Computed values

crystal & symmetry & system & functional & D(E) averaged from about 0.4 eV below to about 0.4 eV above EF [states/eV per atom] \\
\hline
tetragonal ScNbAs & P4/nmm, no. 129 & Mo_Nb, site fraction 1/8 & r²SCAN & 0.574 \\